Simulation summary

[HSE06 on r2SCAN geometries] InGaZnO4 (amorphous, quench rate = 3 K/ps), In atom (neighbours O at 2.07, 2.19, 2.22, 2.29 and 2.38 Å; nearest metal Ga at 2.84 Å; 1.95 Å from the defect) with the most spin in its sphere at an O vacancy (charge +1; the missing O was bonded to 1 In, 1 Ga and 1 Zn; nearest metals Ga at 1.6 Å, Zn at 1.8 Å, In at 2.0 Å, Zn at 3.4 Å and In at 3.4 Å) (remark: a learned potential made the glass; this form is never the stable one in HSE06): net s spin on the atom (in its PAW sphere) = 0.092 electrons, net p spin on the atom (in its PAW sphere) = 0.051 electrons, net d spin on the atom (in its PAW sphere) = 0.010 electrons
[r2SCAN] amorphous indium gallium oxide with an atomic In:Ga ratio of 1:1, O atom (neighbours Ga at 1.94 Å (which has 5 O), In at 2.10 Å (4 O), In at 2.24 Å (6 O), In at 2.27 Å (6 O); 3.38 Å from the defect) at an O vacancy (charge +1; the missing O was bonded to 1 In and 2 Ga; nearest metals Ga at 1.7 Å, In at 1.9 Å, Ga at 2.5 Å, Ga at 3.3 Å and In at 3.4 Å) (remark: a learned potential made the glass; this form is never the stable one in HSE06): net s spin on the atom (in its PAW sphere) = 0.003 electrons, net p spin on the atom (in its PAW sphere) = 0.047 electrons
[LAK on r2SCAN geometries] amorphous gallium zinc oxide with an atomic Ga:Zn ratio of 1:5, O atom (neighbours Ga at 1.85 Å (which has 3 O), Ga at 1.88 Å (4 O), Zn at 1.93 Å (4 O); 3.45 Å from the defect) at an O vacancy (charge +1; the missing O was bonded to 1 Ga and 2 Zn; nearest metals Ga at 1.8 Å, Zn at 2.0 Å, Zn at 2.7 Å, Zn at 2.8 Å and Zn at 2.8 Å) (remark: a learned potential made the glass; this form is never the stable one in HSE06): net s spin on the atom (in its PAW sphere) = 0.005 electrons, net p spin on the atom (in its PAW sphere) = 0.049 electrons
[HSE06 on r2SCAN geometries] In-Ga-Zn oxide (amorphous, 1:1:2 metal atomic ratio), In atom (neighbours O at 2.09, 2.16, 2.19, 2.25, 2.27 and 2.29 Å; nearest metal Zn at 3.01 Å; 4.41 Å from the defect) at an O vacancy (charge +1; the missing O was bonded to 1 Ga and 3 Zn; nearest metals Ga at 1.8 Å, Zn at 2.1 Å, Zn at 2.2 Å, Zn at 2.2 Å and In at 2.9 Å) (remark: a learned potential made the glass; it may ionize in a larger cell; this form is never the stable one in HSE06): net s spin on the atom (in its PAW sphere) = 0.003 electrons, net p spin on the atom (in its PAW sphere) = 0.001 electrons, net d spin on the atom (in its PAW sphere) = 0.000 electrons
[HSE06 on r2SCAN geometries] amorphous indium zinc oxide with an atomic In:Zn ratio of 2:1, O atom (neighbours Zn at 1.98 Å (which has 5 O), Zn at 2.02 Å (4 O), In at 2.14 Å (5 O); 2.31 Å from the defect) at interstitial H (charge 0; as H on metal; nearest metals Zn at 1.7 Å, Zn at 2.4 Å, In at 2.8 Å, In at 3.1 Å and Zn at 3.2 Å) (remark: a learned potential made the glass; the structure isn't a minimum in HSE06; this form is never the stable one in HSE06): net s spin on the atom (in its PAW sphere) = 0.007 electrons, net p spin on the atom (in its PAW sphere) = 0.146 electrons
[HSE06 on r2SCAN geometries] amorphous Ga2O3, O atom (neighbours Ga at 1.86 Å (which has 5 O), Ga at 1.86 Å (5 O), Ga at 1.90 Å (5 O); H at 2.23 Å; 2.23 Å from the defect) at interstitial H (charge 0; as unbonded H; nearest metals Ga at 2.4 Å, Ga at 2.7 Å, Ga at 2.8 Å, Ga at 2.9 Å and Ga at 3.0 Å) (remark: a learned potential made the glass; this form is never the stable one in HSE06): net s spin on the atom (in its PAW sphere) = 0.005 electrons, net p spin on the atom (in its PAW sphere) = 0.047 electrons
[LAK on r2SCAN geometries] In-Ga-Zn oxide (amorphous, 1:3:6 metal atomic ratio), Zn atom (neighbours O at 1.96, 2.00, 2.12 and 2.16 Å; H at 1.72 Å; nearest metal Zn at 3.16 Å; 1.72 Å from the defect) at interstitial H (charge 0; as H on metal; nearest metals Zn at 1.7 Å, Zn at 1.7 Å, Ga at 2.5 Å, Zn at 2.9 Å and In at 3.4 Å) (remark: a learned potential made the glass; the structure isn't a minimum in HSE06; this form is never the stable one in HSE06): net s spin on the atom (in its PAW sphere) = -0.002 electrons, net p spin on the atom (in its PAW sphere) = 0.018 electrons, net d spin on the atom (in its PAW sphere) = 0.051 electrons
[r2SCAN] In-Ga-Zn oxide (amorphous, 1:2:1 metal atomic ratio), O atom (neighbours Zn at 1.91 Å (which has 4 O), Ga at 1.94 Å (4 O), Zn at 2.14 Å (5 O), In at 2.15 Å (6 O); 3.27 Å from the defect) at an O vacancy holding two H (charge +1; as H2; the missing O was bonded to 1 In, 1 Ga and 1 Zn; nearest metals Ga at 2.0 Å, Zn at 2.0 Å, In at 2.9 Å, Ga at 3.1 Å and Ga at 3.2 Å) (remark: a learned potential made the glass; this form is never the stable one in HSE06): net s spin on the atom (in its PAW sphere) = 0.003 electrons, net p spin on the atom (in its PAW sphere) = 0.039 electrons
[LAK on r2SCAN geometries] In-Ga-Zn oxide (amorphous, 1:3:2 metal atomic ratio), O atom (neighbours Ga at 1.82 Å (which has 4 O), Zn at 1.89 Å (4 O), Zn at 1.90 Å (4 O); 2.8 Å from the defect) at an O vacancy (charge +1; the missing O was bonded to 2 Ga and 2 Zn; nearest metals Zn at 1.6 Å, Ga at 1.8 Å, Ga at 2.3 Å, Zn at 2.4 Å and Ga at 3.4 Å) (remark: a learned potential made the glass; this form is never the stable one in HSE06): net s spin on the atom (in its PAW sphere) = 0.005 electrons, net p spin on the atom (in its PAW sphere) = 0.057 electrons
[HSE06 on r2SCAN geometries] amorphous indium zinc oxide with an atomic In:Zn ratio of 1:5, In atom (neighbours O at 2.11, 2.16, 2.17, 2.34, 2.35 and 2.43 Å; nearest metal Zn at 2.99 Å; 4.33 Å from the defect) at an O vacancy (charge +1; the missing O was bonded to 3 In; nearest metals In at 1.9 Å, In at 2.2 Å, In at 2.9 Å, Zn at 3.1 Å and Zn at 3.2 Å) (remark: a learned potential made the glass; it may ionize in a larger cell; this form is never the stable one in HSE06): net s spin on the atom (in its PAW sphere) = 0.003 electrons, net p spin on the atom (in its PAW sphere) = 0.001 electrons, net d spin on the atom (in its PAW sphere) = 0.000 electrons
[r2SCAN] amorphous indium gallium oxide with an atomic In:Ga ratio of 1:2, O atom (neighbours Ga at 1.87 Å (which has 4 O), Ga at 1.98 Å (3 O), Ga at 2.04 Å (5 O), In at 2.40 Å (6 O); 2.9 Å from the defect) at an O vacancy (charge +1; the missing O was bonded to 3 Ga; nearest metals Ga at 1.8 Å, Ga at 2.3 Å, Ga at 2.7 Å, Ga at 2.9 Å and Ga at 3.0 Å) (remark: a learned potential made the glass; it may ionize in a larger cell; this form is never the stable one in HSE06): net s spin on the atom (in its PAW sphere) = 0.011 electrons, net p spin on the atom (in its PAW sphere) = 0.037 electrons
[HSE06 on r2SCAN geometries] In-Ga-Zn oxide (amorphous, 1:1:4 metal atomic ratio), O atom (neighbours Zn at 1.92 Å (which has 3 O), Zn at 1.98 Å (4 O), Zn at 2.02 Å (4 O), In at 2.20 Å (6 O); 3.52 Å from the defect) at an O vacancy (charge +1; the missing O was bonded to 4 Zn; nearest metals Zn at 2.0 Å, Zn at 2.1 Å, Zn at 2.2 Å, Zn at 3.2 Å and Zn at 3.3 Å) (remark: a learned potential made the glass; this form is never the stable one in HSE06): net s spin on the atom (in its PAW sphere) = 0.003 electrons, net p spin on the atom (in its PAW sphere) = 0.025 electrons
[r2SCAN] amorphous In-Ga-Zn oxide (In:Ga:Zn = 5:1:6), O atom (neighbours In at 2.05 Å (which has 3 O), In at 2.08 Å (5 O), In at 2.22 Å (6 O); 3.63 Å from the defect) at an O vacancy (charge +1; the missing O was bonded to 2 In and 2 Zn; nearest metals In at 2.0 Å, Zn at 2.1 Å, In at 2.2 Å, Zn at 2.6 Å and Ga at 3.6 Å) (remark: a learned potential made the glass; this form is never the stable one in HSE06): net s spin on the atom (in its PAW sphere) = 0.004 electrons, net p spin on the atom (in its PAW sphere) = 0.063 electrons
[HSE06 on r2SCAN geometries] amorphous indium zinc oxide with an atomic In:Zn ratio of 1:2, Zn atom (neighbours O at 1.89, 1.95 and 1.99 Å; nearest metal Zn at 2.58 Å; 1.8 Å from the defect) with the most spin in its sphere at an O vacancy (charge +1; the missing O was bonded to 3 In and 2 Zn; nearest metals Zn at 1.8 Å, In at 2.2 Å, In at 2.4 Å, Zn at 2.5 Å and In at 2.7 Å) (remark: a learned potential made the glass; it may ionize in a larger cell; this form is never the stable one in HSE06): net s spin on the atom (in its PAW sphere) = 0.049 electrons, net p spin on the atom (in its PAW sphere) = 0.050 electrons, net d spin on the atom (in its PAW sphere) = 0.001 electrons
[r2SCAN] In-Ga-Zn oxide (amorphous, 4:1:1 metal atomic ratio), In atom (neighbours O at 2.10, 2.16, 2.18, 2.21 and 2.48 Å; nearest metal Zn at 3.11 Å; 5.29 Å from the defect) at an O vacancy holding one H (charge 0; as H on metal; the missing O was bonded to 2 In, 1 Ga and 1 Zn; nearest metals Zn at 2.0 Å, In at 2.3 Å, In at 2.3 Å, Ga at 2.3 Å and Ga at 3.3 Å) (remark: a learned potential made the glass; it may ionize in a larger cell; this form is never the stable one in HSE06): net s spin on the atom (in its PAW sphere) = 0.034 electrons, net p spin on the atom (in its PAW sphere) = 0.023 electrons, net d spin on the atom (in its PAW sphere) = 0.007 electrons
[r2SCAN] amorphous gallium zinc oxide with an atomic Ga:Zn ratio of 1:1, O atom (neighbours Ga at 1.89 Å (which has 4 O), Ga at 1.91 Å (4 O), Zn at 1.99 Å (3 O), Zn at 2.18 Å (4 O); 3.34 Å from the defect) at an O vacancy (charge +1; the missing O was bonded to 2 Ga and 1 Zn; nearest metals Zn at 1.9 Å, Ga at 2.1 Å, Ga at 2.3 Å, Ga at 3.2 Å and Zn at 3.2 Å) (remark: a learned potential made the glass; it may ionize in a larger cell; this form is never the stable one in HSE06): net s spin on the atom (in its PAW sphere) = 0.010 electrons, net p spin on the atom (in its PAW sphere) = 0.030 electrons